DFT results

amorphous-phase InGaZnO4, O atom (bonded to 3 Ga; 2.42 Å from the defect) at an O vacancy holding one H (charge -1; as H on metal; the missing O was bonded to 1 In, 2 Ga and 1 Zn; nearest metals Ga at 2.0 Å, Zn at 2.0 Å, Ga at 2.2 Å, In at 2.4 Å and Zn at 3.3 Å) by LAK on r²SCAN geometries (remark: such values missed their lab check; a learned potential made the glass; it may ionize in a larger cell; metals trap two of the electrons, and in HSE06 such forms are almost never as stable as charge +1) => nuclear quadrupole coupling constant C_Q of ¹⁷O 4.80 MHz
α-cristobalite SiO2(101) slab with single (Q3) silanols at a coverage of 4.9 nm⁻², C atom (bonded to 3 H and C; one of 2 alike) of intact adsorbed AlMe2(OiPr), adsorbate coverage of 0.61 per nm² by PBEsol ΔSCF on r²SCAN+rVV10 geometries (remark: not checked against measurements) => carbon 1s core-electron binding energy shift (ΔCEBE) relative to C bonded to 3 H and one C in gaseous (CH3)2AlOCH(CH3)2 -0.28 eV
amorphous Si3N4, surface groups: 4.3 NH2/nm² + 4.3 NH/nm², reaction C5H9O2* + H* → C4H10 + CO2* at a full inhibitor layer of pivalic acid (bound by tBuCOOH + NH2* → C5H9O2* + NH3; 3.4 per nm²), 1.16 nm² supercell by ωB97M-V//r²SCAN+rVV10 (remark: r2SCAN+rVV10 missed its lab check on layers' densities and losses; a higher saddle may lie on the way; an unconfirmed saddle; its edge-sharing tetrahedra may be unusually reactive; one patch of a glass that a learned potential made; the product isn't quite the equation's; the saddle may be that of another motion; the slab has a lower form) => activation energy 4.53 eV
NH2 neutral loss (HfCl3(NH2)⁻ → HfCl3⁻, gas phase) by ωB97M-V//ωB97X-D3(BJ) (remark: not checked against measurements) => reaction energy for dissociation at 0 K 4.00 eV
Zn in place of one Ir atom 0.8 Å below the Si-terminated IrSi(011) surface, axes b < a < c by rev-vdW-DF2 (remark: this method missed its lab check on pure metals; reference state: a whole plane shifted sideways, so it may depend on the slab's size) => segregation energy relative to the equivalent site 3.5 Å below the surface (negative if this site is favored) -0.40 eV
hydroxylated monoclinic-phase HfO2(-111) with 2.3 terminal OH/nm² and 2.3 bridging OH/nm², after adsorbing 3.1 HCl/nm², removal of one surface atom as HfCl4(g), 1.31 nm² surface cell by rev-vdW-DF2//r²SCAN+rVV10 (remark: not checked against measurements; a rebuilt layer, which a real surface needn't reach; an upper bound) => ΔE_removal at the most favorable site found, with any ligands drawn from the surface 8.08 eV
the gas-phase ion-pair formation e⁻ + SeCl(SMe) → SeCl⁻ + SMe⁺ + e⁻ by ωB97M-V//ωB97X-D3(BJ) (remark: not checked against measurements) => thermodynamic energy threshold E_thr at 0 K 9.19 eV
reaction Cu(dmap)2* → Cu(dmap)* + dmap* on Al-terminated θ-CuAl2(001) precovered with 3.8 CH3 per nm², 1.83 nm² cell, dmap: 1-dimethylamino-2-propoxide by optB88-vdW//rev-vdW-DF2 (remark: the same calculation in rev-vdW-DF2 missed its lab check on clean surfaces' barriers; the saddle has no imaginary mode on a rigid slab; the surface itself rearranges; the layer rearranges into a higher form than its reference, and a lower one may exist; the search may have missed a lower arrangement of the layer) => apparent activation energy relative to the gas-phase reactant -4.84 eV
4H-silicon carbide, titanium-vacancy pair (Ti_Si–V_C), 4H polytype, charge +1, spin 1/2, on the hexagonal site of C and the quasi-cubic site of Si, about Cs symmetry, nucleus: Si with 4 C at 1.89 to 1.91 Å, 3.37 Å from the atom with the most spin by DD-PBE0 on HSE06 geometries (remark: the isotropic part lacks core polarization) => Si-29 contact hyperfine constant -13.1 MHz, ²⁹Si dipolar hyperfine coupling T (A∥ = a_iso + 2T) -0.77 MHz
clean RuAl(110) slab, Cl atom (bonded to 2 Ru and Al of the surface; one of 3 alike) of reacted GeCl4 (split into ClGe (on Ru) and 3 × Cl (on Al and Ru)), adsorbate coverage of 1.00 per nm² by PBEsol ΔSCF on r²SCAN+rVV10 geometries (remark: its lab check passed, but had no case like this; other products may be lower) => BE(Cl 2p3/2) relative to the Fermi edge with single-line experimental calibration 199.01 eV
iridium in Fm-3m, #225, C interstitial at the (1/2)⟨110⟩ dislocation of 60° character, slip vector 1/2⟨110⟩ on (111), line sense along ⟨110⟩, one defect per 8.1 Å of dislocation length by r²SCAN on PBEsol geometries (remark: this method missed its lab check in other metals) => binding energy to the dislocation (positive = attractive) 1.66 eV
bare Cu(111), surface Cu atom (bonded to 9 Cu, and to As of the adsorbate; level with the adsorbate-free surface's top heavy atom; one of 3 alike) beside reacted AsCl3 (split into As (on Cu) and 3 × Cl (on Cu)), coverage 1.14 per nm² by r²SCAN+rVV10 (remark: other products may be lower) => Cu-Cu bond length (min) 2.44 angstrom, longest Cu–Cu bond length 2.64 angstrom, r(Cu_surf–As_ads) 2.30 angstrom
chlorine-passivated Si(100)-2×1 surface with a single Cl on every dimer atom, C atom (in C4H10Ga; bonded to 2 H, C and Ga; one of 2 alike) of reacted GaEt3 (split into C4H10ClGa (with Cl from the slab, with no bond to the surface) and C2H5 (on Si)), adsorbate coverage of 0.85 per nm² by HSE06 ΔSCF on r²SCAN+rVV10 geometries (remark: not checked against measurements; other products may be lower) => core-level C 1s binding-energy shift (relative to C bonded to 2 H, C and Ga in gaseous GaEt3) -0.64 eV
the gas-phase reaction GeCl3(dmae) → GeCl3 + dmae, dmae: 2-dimethylaminoethoxo by PBE0-D3(BJ) => d(Ge-O) to the leaving ligand in the reactant 1.774 angstrom, d(Ge-N) to the leaving ligand in the reactant 2.324 angstrom, Σ(Wiberg-Mayer bond orders) to the leaving ligand 1.06, Bader charge of the leaving ligand in the reactant -0.45 e, electronic dissociation energy to unrelaxed fragments 412 kJ/mol
aluminum-doped tetragonal HfO2 (space group P42/nmc) with Al on 6.25% of its cation sites and compensating vacancies on 1.56% of its O sites, lattice-matched to the polar phase's (111) plane under -1% biaxial strain, own minimum-energy orientation, cation disorder from a single Hf30Al2O63 SQS by r²SCAN+rVV10 (remark: not checked against measurements; the tetragonal cell is distorted, and is tetragonal only on average) => smallest of the three pseudocubic lattice parameters 5.041 angstrom, pseudocubic lattice parameter bpc, with apc ≤ bpc ≤ cpc 5.043 angstrom, longest pseudocubic lattice parameter 5.179 angstrom
amorphous 10:1:1 indium-gallium-zinc oxide, In atom (neighbours O at 2.08, 2.11, 2.11, 2.24, 2.29 and 2.52 Å; nearest metal Ga at 3.18 Å; 2.52 Å from the defect) at interstitial H (charge +1; as a hydroxyl; nearest metals In at 2.5 Å, In at 2.6 Å, In at 2.7 Å, In at 2.9 Å and In at 3.1 Å) by HSE06 on r²SCAN geometries (remark: such values missed their lab check, which had only other elements; a learned potential made the glass; includes a lasting rearrangement of the glass) => ¹¹⁵In NMR quadrupolar coupling parameter C_Q -258 MHz, electric-field-gradient (EFG) asymmetry η 0.56
a-Al2O3 (7.2 OH/nm²), reaction O-H* + Hf(MeCp)2Me(OMe) → O-Hf(MeCp)2Me* + MeOH (Hf(MeCp)2Me(OMe) = methoxo(methyl)bis(methylcyclopentadienyl)hafnium), 2.22 nm² supercell by r²SCAN+rVV10 (remark: not checked against measurements; one patch of a glass that a learned potential made; the slab has a lower form) => reaction energy from the separated reactants to the adsorbed products -1.43 eV, energy of the separated products relative to the separated reactants -0.82 eV, energy cost of desorbing the volatile by-product 0.61 eV
reaction RuCp2(g) + 10 HCOOH(g) → Ru(s) + 20 CO(g) + 15 H2(g) by optB88-vdW//rev-vdW-DF2 (remark: this method missed its lab check, putting depositions too far uphill) => ΔE_rxn (electronic) 21.60 eV, reaction Gibbs energy at 200 °C with all gaseous species at partial pressures of 1 bar 1.56 eV, reaction Gibbs energy at 300 °C with all gaseous species at partial pressures of 1 bar -1.80 eV, reaction Gibbs energy at 400 °C with all gaseous species at partial pressures of 1 bar -5.17 eV
uncovered (110) face of molybdenum, S atom (in C6H5S; bonded to C, and to 3 Mo of the surface) of reacted PhSH (split into C6H5S (on Mo) and H (on Mo)), adsorbate coverage of 0.89 per nm² by r²SCAN+rVV10 (remark: other products may be lower) => internuclear distance of the sulfur-carbon bond 1.82 angstrom, shortest S–Mo bond length to the surface 2.51 angstrom, length of the longest bond from sulfur to surface molybdenum 2.53 angstrom, height relative to the topmost heavy atom of the surface before adsorption 1.9 angstrom
the gas-phase dissociative ionization e⁻ + Ru(CO)3(tBu-dad) → Ru(CO)3 + tBu-dad⁺ + 2 e⁻, tBu-dad: 1,4-di-tert-butyl-1,4-diazabutadiene by ωB97M-V//ωB97X-D3(BJ) (remark: not checked against measurements) => thermodynamic energy threshold E_thr at 0 K 10.78 eV
the reaction WCl5* + AlH3* → AlH3Cl* + WCl4* on W(110) by r²SCAN+rVV10//rev-vdW-DF2 (remark: this method puts whole depositions too far uphill) => reaction energy at infinite separation of the adsorbed species -0.93 eV
gas-phase dissociative ionization e⁻ + Rh(NH2)(chd) → Rh(NH2) + chd⁺ + 2 e⁻, chd: 1,3-cyclohexadiene by r²SCAN-D4//ωB97X-D3(BJ) (remark: not checked against measurements) => thermodynamic energy threshold E_thr at 0 K 10.98 eV
Zr5CdPb3 in P6_3/mcm, #193, DFT-r2SCAN optimised crystal structure by PBEsol + Boltzmann transport with a constant mean free path (remark: the same calculation in r2SCAN missed its lab check; so anisotropic that a polycrystal's value can lie far from the mean) => apparent carrier density 1/(e·abs(⟨RH⟩)) at 295 K 2.06 ×10²² cm⁻³, Hall mobility at 295 K divided by the mean free path in nm 1.34 cm²/(V s)
F_O in amorphous In-Ga-Zn-O (In:Ga:Zn = 4:1:1), charge -1, as a fluoride ion, with two electrons trapped near it, with F bonded to In at 2.19 Å, In at 2.26 Å, In at 2.28 Å by r2SCAN meta-GGA (remark: a learned potential made the glass; in a larger cell the conduction band may take its electrons) => ω_max of the defect (harmonic, host fixed) 384 1/cm, Bader effective charge of that F -0.81 e
Ag self-diffusion along a Σ5 (210)[001] symmetric tilt GB in face-centered cubic Ag by r2SCAN meta-GGA (remark: this method missed its lab check) => V_Ag migration barrier along [001] 0.34 eV, activation energy for Ag self-interstitial migration along [001] 0.22 eV
one Cr atom on free-standing monolayer 1T-TiS2 with two S vacancies, one in each face and as close as they can be by HSE06+rVV10 on r²SCAN+rVV10 geometries (remark: the same calculation in r2SCAN+rVV10 missed its lab check; includes a lasting relaxation of the sheet; the empty opening is metastable; a lower state that displaces an atom of the sheet isn't counted; a site away from the opening is lower) => adsorption energy at the most stable site, relative to the isolated atom (positive = bound) 2.96 eV, most favourable site energy, adatom on the perfect sheet taken as zero -0.23 eV
rutile phase of TiO2, epitaxial (001) film fully strained on IrO2, P42/mnm phase by r²SCAN+rVV10 (remark: not checked against measurements) => ΔE_strain relative to the unstrained structure 45.6 meV per formula unit, average in-plane stress (tensile positive) -10.2 GPa, applied biaxial strain (positive for tension) -2.40 %
SiI2 transfer from adsorbed cyclo[CH(SiI2)CHCHCHCH] to the Si-terminated (10-11) surface of hexagonal MoSi2 to leave adsorbed Cp by harmonic transition-state theory on rev-vdW-DF2 (remark: this method missed its lab check on barriers; the surface itself rearranges) => log₁₀ of the forward rate constant kf (s⁻¹) at 200 °C 5.2, log₁₀ of the forward rate constant kf (s⁻¹) at 300 °C 6.7, log₁₀ of the forward rate constant kf (s⁻¹) at 400 °C 7.8, log10(k_rev/s⁻¹) at 300 °C, per site at unit coverages 5.0
gas-phase dissociative ionization e⁻ + SH(OMe) → S(OMe) + H⁺ + 2 e⁻ by B2GP-PLYP-D3(BJ)//ωB97X-D3(BJ) (remark: not checked against measurements) => thermodynamic energy threshold E_thr at 0 K 16.72 eV
free-standing ZrO2 slab (parent phase: antipolar orthorhombic Pbca, orientation: (100), cation layers: 6), Miller indices referred to a 10.1 × 5.3 × 5.1 Å cell, 4 H2O adsorbed per 27 Å² surface cell on each side by r²SCAN+rVV10 (remark: this method missed its lab check) => specific surface energy (mean of both faces, relative to the crystal and free H2O at 0 K) -0.99 J/m^2, E_ads per H2O on the clean slab (negative if exothermic) -1.298 eV
hexagonal cadmium sulfide, substitutional germanium impurity at the cadmium site (Ge_Cd), under the most favourable growth conditions for the dopant, Δμ_Ge = 0 eV and Δμ_Cd = -0.9 eV relative to the elemental phases by r²SCAN+rVV10 with HSE06 band edges (remark: not checked against measurements) => formation energy (charge +2, Fermi level at VBM) -1.72 eV, formation energy (charge +1, Fermi level at VBM) -0.31 eV, formation energy (charge 0, Fermi level at VBM) 1.10 eV, energy of defect formation with the Fermi level at the gap centre 0.51 eV
gas-phase reaction Ir(acac)3 → Ir(acac)2 + acac, acac: acetylacetonate by a collision-limit estimate on r²SCAN-D4//PBE0-D3(BJ) with Lindemann falloff (remark: not checked against measurements) => lg(k_upper / s⁻¹) at 300 °C, 100 Pa of N2 -6.4